Calculated properties

1. GaAlNAs (P3m1, No. 156), +4.5% [11̄00] uniaxial strain: PBEsol calculated band gap 0.00 eV
2. Nb₂WMoS₈ (Cm, No. 8), -1.5% [001] uniaxial strain: PBE+D3(BJ) calculated band gap 0.00 eV